Li$_{8}$OBr$_{3}$Cl$_{3}$ in R$\bar{3}$m, #166 by DFT (r2SCAN) => r2SCAN E$_{g}$ w/o SOC 4.90 eV
Sr$_{5}$VN$_{5}$ in Pbcm, #57 by DFT (r2SCAN) => r2SCAN E$_{g}$ w/o SOC 1.78 eV